Compound & System & Method & Remark & Result \\
\hline
gaseous AlH2(NHMe)⁻ & doublet, anion of: dihydrido(methylamido)aluminium & ωB97X-D3(BJ) & the ion is at best metastable & central atom–ligand distance d(Al–H) 1.632 Å; Al-N internuclear distance 1.854 Å; H–Al–H angle 115 degrees; H–Al–N angle 109 degrees \\
gas-phase formation of AlH(CH$_3$)Cl and BH$_2$CH$_3$ from Al(CH$_3$)$_2$Cl and BH$_3$ via ligand exchange & - & ωB97X-D3(BJ) & - & length of the newly formed Al–H bond in the first product 1.58 Å; Mayer bond order of the new Al-H bond in the first product 0.95; Hirshfeld charge of Al in the first product 0.55 e; length of the newly formed B–C bond in the second product 1.56 Å; MBO of the newly formed B–C bond in product 2 1.16; net charge on B in the second product from Hirshfeld population analysis 0.18 e \\
gaseous AlHF2 & name: difluorohydridoaluminium & ωB97X-D3(BJ) & - & Al-H internuclear distance 1.557 Å; central atom–ligand distance d(Al–F) 1.645 Å; F–Al–F angle 118 degrees; F–Al–H angle 121 degrees \\
gaseous AlHCl & name: chlorohydridoaluminium & ωB97X-D3(BJ) & - & Al-H internuclear distance 1.598 Å; Al-Cl internuclear distance 2.110 Å; Cl–Al–H angle 116 degrees \\